Calculated properties

Task: estimate the PBEsol+DMFT at 600 K result for HfCoF6 [P-1] (double counting: following, kelvin: 600).
Answer: minimum of the magnetic-ion character at the VBM and at the CBM (DMFT, 0 if gapless or if the gap is set by a wide band) 9 % and site-averaged persistent magnetic moment μ_Co in DMFT 2.9 μB

Q: What does r2SCAN give for AuCu4Sc [P63mc]?
A: The calculated band gap is 0.00 eV.